ZnInGaO4 (R3m), Co on Zn's site, ordered model, neutral, 3 unpaired electrons, 1e20 defects/cm³ by PBEsol (partly with r2SCAN force constants) + T-matrix and Boltzmann transport (remark: the same calculation in r2SCAN missed its lab check; leaves out scattering by the defect's spin or reorientation; the real, disordered material conducts heat much less well; sensitive to a small gap between the defect's levels) -> mean phonon-defect scattering rate τ⁻¹ at 0.5 THz from the mass perturbation VM alone 5.7e-05 ns⁻¹, mean phonon-defect scattering rate τ⁻¹ at 1 THz from the mass perturbation VM alone 0.0010 ns⁻¹, mean phonon-defect scattering rate τ⁻¹ at 1.5 THz from the mass perturbation VM alone 0.0061 ns⁻¹, mean phonon-defect scattering rate τ⁻¹ at 2 THz from the mass perturbation VM alone 0.026 ns⁻¹, mean phonon-defect scattering rate τ⁻¹ at 3 THz from the mass perturbation VM alone 0.40 ns⁻¹, mean phonon-defect scattering rate τ⁻¹ at 4 THz from the mass perturbation VM alone 1.5 ns⁻¹